Calculated properties

PBEsol run on cubic indium sesquioxide finished: ε_inf = 4.92 [lab value: electronic permittivity = 3.95]
revPBE run on HgIn2Te4 (space group I-42m) finished: ε_inf = 10.8 [lab value: electronic permittivity = 8.53 (defect stannite, single crystal, along c, 300 K, infrared reflectivity)]
B3LYP run on rock salt silver monochloride (space group Fm-3m, no. 225) finished: ε_inf = 3.99 [lab value: electronic permittivity = 4 (NaCl type, infrared reflectivity oscillator fit)]
PBEsol run on monoclinic double perovskite strontium yttrium niobate finished: ε_inf = 4.65
PBE+D3 run on monazite neodymium(III) phosphate finished: ε_inf = 3.52
BLYP run on magnesite (magnesium carbonate) finished: ε_inf = 2.72
r2SCAN0 run on corundum-type Mg4Ta2O9 (space group P-3c1) finished: ε_inf = 3.34
B3LYP run on alpha-dibismuth trimolybdenum dodecaoxide finished: ε_inf = 4.31
r2SCAN0 run on Ca2Mg5Si8O22(OH)2 (space group C2/m, no. 12) finished: ε_inf = 2.50
r2SCANh run on chalcopyrite zinc tin diphosphide (space group I-42d, no. 122) finished: ε_inf = 9.73 [lab value: electronic permittivity = 8.08 (chalcopyrite, 300 K)]
RPBE run on columbite-(Mn) (manganese(II) niobate) finished: ε_inf = 6.21
RPBE run on layered perovskite neodymium dititanate finished: ε_inf = 5.28
r2SCAN run on calcium tantalum gallium silicate (space group P321, no. 150), geometry optimized at the r²SCAN-D4 level finished: ε_inf = 3.28
HSEsol run on cubic boron monoarsenide finished: ε_inf = 8.90
B3LYP run on yttrium aluminum garnet (Y3Al5O12) finished: ε_inf = 3.26 [lab value: electronic permittivity = 3.5 (garnet)]
r2SCAN run on PbCuAsS3 (space group Pmn21), on the r2SCAN+D4 structure finished: ε_inf = 8.59